Computed values

RhYH6 (R-3m, #166), Hf_Y, substituted fraction x = 1/8 by AM05 (remark: doubtful: it includes the strain energy of another functional's geometry) → substitution energy 2.5 eV
ZrSc3 (C2/m, #12), Ti_Sc (site 1 of 3), substituted fraction x = 1/24 by hybrid DFT (HSE06) → substitution energy 0.2 eV
B3PAsSb (Cm, #8), (010) face, film thickness 6.8 Å by PBEsol+D3(BJ) → E_vac − E_CBM 4.7 eV
SnPbS2 (P2_1/c, #14) by r²SCAN+rVV10 → V/N 25 Å^3/atom
VNb3Te8 (R-3m, #166) by r²SCAN+D3(BJ) (remark: not the ground state) → V/N 27 Å^3/atom
BiGa2Au9 (P6/mmm, #191), Zn_Ga, substituted fraction x = 1/6 by PET-OMAD-S (machine-learned potential) → substitution energy -0.1 eV
Hf3Zr3Al2C2 (Cm) by HSE12s (remark: doubtful: it includes the strain energy of another functional's geometry) → Zr3AlC–Hf3AlC mixing energy (Cmcm endmembers as reference) -0.455 meV/atom
Ti2Sr2Sb2OF2 (I4/mmm, #139) by DFT (PBEsol) → average DOS within approximately ±0.4 eV of the Fermi level 0.351 states/eV per atom
VTiTa3C5 (R3m, #160), Vac_C^0 (site 3 of 5), 40-atom simulation cell by DFT (r2SCAN) → average DOS within approximately ±0.4 eV of the Fermi level 0.345 states/eV per atom
SrLi2AsH (Cmcm, #63) by DFT (PBEsol) → mh* (harmonic average over directions) 0.359 m₀, Hill shear modulus 30.46 GPa, Young's modulus (Voigt–Reuss–Hill average) 72.78 GPa, polycrystalline Poisson's ratio ν (Hill average) 0.195, longitudinal wave velocity of the polycrystalline aggregate 4.781 km s⁻¹, speed of sound (shear waves, polycrystal) 2.944 km s⁻¹
RhAsTe (P2_13, #198), (001) face, film thickness 12.3 Å by DFT (LDA) (remark: doubtful: it includes the strain energy of another functional's geometry) → E_surf 1.1 J/m2
ordered BaZn0.5Hg1.5AlGe (C2, #5) by BLYP → average DOS within approximately ±0.4 eV of the Fermi level 0.314 states/eV per atom
CaInBr3, (010) film, about 14 Å thick, with Ag for the outermost In by hybrid DFT (HSE06) → theoretical band gap Eg 3.7 eV
Ni3Rh (I4/mmm, #139), (100) face, film thickness 3.5 Å by DFT (PBEsol) → average DOS within approximately ±0.2 eV of the Fermi level 1.720 states/eV per atom, spin polarization ratio near the Fermi energy -60.71 %, max. atomic spin moment ms 0.887 μB
SnSr2O2S2 (C2/m, #12), (010) face, film thickness 5.7 Å by DFT (PBEsol) → E_vac − E_CBM 2.4 eV
MoNb2TaS8 (Pmm2, #25), V_Nb^0 (site 1 of 2), 24-atom supercell, elemental reference states by r²SCAN+D3(BJ) → formation energy 6.1 eV
ordered In0.2Ga0.4Al0.4Sb (Cm, #8), (010) face, film thickness 4.4 Å by HISS → theoretical smallest direct gap 2.143 eV
GaAgLa6 (I4/mmm, #139), (100) face, film thickness 13.3 Å by PET-OMat-S (machine-learned potential) → E_surf 0.6 J/m2
AlZnCa4 (P4/mmm, #123) by DFT (r2SCAN) → V/N 31 Å^3/atom
Mg8SiSn3 (Pm-3m) by DFT (r2SCAN) → mh* (harmonic average over directions) 0.194 m₀
InSbSe3 (P3m1), sheet, 3 layers by N12-SX (remark: doubtful) → ionization energy 4.5 eV
MnRb2I6 (Fm-3m, #225), (111) face, film thickness 19.2 Å by DFT (PBEsol) → max. atomic spin moment ms 3.187 μB
CdZnS2 (I-4m2), Se substituting for S (next to 2 Cd and 2 Zn), 1 in 16 by r²SCAN+D4+SOC → substitution energy 0.4 eV
Sc3PdO (I4/mcm), (100) surface, 12.1 Å film by DFT (r2SCAN) → work function φ 2.8 eV
Au3Sc (Pmmn, #59), (100) face, film thickness 4.8 Å by WC → work function φ 4.4 eV
GaBa (I4/mmm, #139), C_i^0, 64-atom simulation cell, Ba-rich chemical potentials by SOGGA11 (remark: doubtful: it includes the strain energy of another functional's geometry) → formation energy 1.2 eV
ordered CdS0.5Se0.5 (I4_1/amd, #141), (110) face, film thickness 7.8 Å by DFT (PBEsol) → E_vac − E_CBM 5.0 eV
Bi4Au3AgSr4 (P-43m, #215) by hybrid DFT (HSE06) → bulk modulus 46 GPa
PdPtLa2Mg4 (Amm2, #38), Y_La (next to 10 Mg and 3 Pd), substituted fraction x = 1/6 by DFT (PBEsol) → average DOS within approximately ±0.4 eV of the Fermi level 0.572 states/eV per atom
Cd2BaCs2Te4 (C2/m, #12), (010) face, film thickness 7.1 Å by DFT (PBEsol) → E_surf 0.4 J/m2
TiZnBaSe4 (P4/nbm, #125), (100) face, film thickness 16.3 Å by BEEF-vdW → theoretical band gap Eg 1.6 eV
Ga2Pd4ZrSc (P-6m2, #187) by hybrid DFT (HSE06) → average DOS within approximately ±0.4 eV of the Fermi level 0.473 states/eV per atom